Calculated properties

1. reaction Mo(CH2CHCH2)Cp(CO)2(g) + 3/2 (CH3)2NNH2(g) → Mo(s) + 13/6 CH3CHCH2(g) + 3/2 CH3NCH2(g) + 3/2 HCN(g) + 2 CO(g): ωB97M-V with measured sublimation enthalpies (remark: this method missed its lab check) reaction enthalpy at 298 K 1.37 eV